* tetragonal rutile SnO2 (110) surface, 13.5 Å film: MACE-MPA-0 (machine-learned potential) surface energy σ 1.05 J/m²
* rhombohedral CaPbS2 (11-20) surface in R-3m, 8.1 Å film: DFT-PBE (remark: doubtful: it includes the strain energy of another functional's geometry) surface energy σ 0.60 J/m²
* PdNiGeSi in Pmn21, (100) surface, 3.4 Å film: DFT-PBEsol surface energy σ 1.48 J/m²
* trigonal BeZnO2 (11-20) surface in P3m1, 8.9 Å film: DFT-PBE surface energy σ 0.44 J/m²
* Ni in Fm-3m, (001) surface, 15.8 Å film: DFT (LDA) (remark: doubtful: it includes the strain energy of another functional's geometry) surface energy σ 3.07 J/m² [expt.: Ni (Fm-3m): mean surface energy 1.82 J/m²]
* orthorhombic Ca2PbO4 (010) surface in Pbam, 19.8 Å film: PET-OMAD-S (machine-learned potential) surface energy σ 1.08 J/m²
* Mo2N in R-3m, (10-11) surface, 12.2 Å film: DFT-PBE (remark: doubtful: it includes the strain energy of another functional's geometry) surface energy σ 2.26 J/m²
* zinc-blende CdS (110) surface, 4.2 Å film: rSCAN (remark: doubtful: it includes the strain energy of another functional's geometry) surface energy σ 0.38 J/m²
* CsCl-type CoAl (110) surface, 4.0 Å film: PET-OMat-S (machine-learned potential) surface energy σ 2.12 J/m²
* tetragonal NaTmO2 (001) surface in I41/amd, 7.7 Å film: SevenNet-0 (machine-learned potential) surface energy σ 0.77 J/m²
* tetragonal Pb2TeS (110) surface in P4/mmm, 9.4 Å film: DFT (LDA) (remark: doubtful: it includes the strain energy of another functional's geometry) surface energy σ 0.31 J/m²
* rhombohedral NaBiS2 (11-20) surface in R-3m, 4.1 Å film: PBE+D3(BJ) (remark: doubtful: it includes the strain energy of another functional's geometry) surface energy σ 0.56 J/m²
* hcp Rh (0001) surface in P63/mmc, 8.8 Å film: revPBE surface energy σ 1.97 J/m²
* orthorhombic CoNiSi4 (100) surface in Pmmn, 5.7 Å film: DFT-PBEsol surface energy σ 1.86 J/m²
* rhombohedral Sn2SSe (11-20) surface in R-3m, 8.3 Å film: DFT-PBEsol surface energy σ 0.28 J/m²
* orthorhombic ZrTiSi2 (100) surface in Pmn21, 7.4 Å film: DFT-PBE (remark: doubtful: it includes the strain energy of another functional's geometry) surface energy σ 1.84 J/m²
* MnP-type NiSi (001) surface, 8.4 Å film: DFT-PBEsol (remark: doubtful: it includes the strain energy of another functional's geometry) surface energy σ 2.15 J/m²
* orthorhombic Si3C2Ge (100) surface in Imm2, 8.0 Å film: DFT (r2SCAN) (remark: doubtful: it includes the strain energy of another functional's geometry) surface energy σ 1.54 J/m²
* rhombohedral AgInTe2 (11-20) surface in R3m, 7.0 Å film: PET-OMat-S (machine-learned potential) surface energy σ 0.20 J/m²
* AlN (10-10) surface, 8.1 Å film: PBE+D3 (remark: doubtful: it includes the strain energy of another functional's geometry) surface energy σ 2.68 J/m²
* karrooite (MgTi2O5), (001) surface plane, 15.2 Å film: MACE-MPA-0+D3(BJ) (machine-learned potential) surface energy σ 1.47 J/m²
* rhombohedral HfSiC2 (11-20) surface in R3m, 8.3 Å film: DFT-PBEsol (remark: doubtful: it includes the strain energy of another functional's geometry) surface energy σ 1.69 J/m²
* orthorhombic CSi2 (110) surface in Imma, 5.1 Å film: DFT-PBE (remark: doubtful: it includes the strain energy of another functional's geometry) surface energy σ 1.00 J/m²
* orthorhombic CoFe (110) surface in Cmme, 9.1 Å film: DFT (r2SCAN) (remark: doubtful: it includes the strain energy of another functional's geometry) surface energy σ 2.96 J/m²
* hexagonal WN (10-10) surface in P63mc, 10.1 Å film: PET-OMat-S (machine-learned potential) surface energy σ 0.93 J/m²
* orthorhombic Si2As2O (010) surface in Cmc21, 6.3 Å film: DFT-PBEsol surface energy σ 0.17 J/m²
* trigonal InGaP2 (11-20) surface in P3m1, 4.0 Å film: MACE-MPA-0 (machine-learned potential) surface energy σ 0.48 J/m²
* tetragonal RhCuAl4 (100) surface in I422, 6.0 Å film: DFT-PBEsol (remark: doubtful: it includes the strain energy of another functional's geometry) surface energy σ 1.71 J/m²
* rhombohedral BaZrO2 (11-20) surface in R3m, 7.5 Å film: DFT-PBE surface energy σ 0.07 J/m²
* trigonal InAl2P2As (11-20) surface in P3m1, 10.0 Å film: DFT (r2SCAN) (remark: doubtful: it includes the strain energy of another functional's geometry) surface energy σ 0.82 J/m²
* monoclinic Rb2K3Cl5 (010) surface in C2/m, 8.0 Å film: DFT-PBEsol surface energy σ 0.20 J/m²
* orthorhombic Na2TeO3 (100) surface in Pma2, 5.3 Å film: DFT-PBE surface energy σ 0.34 J/m²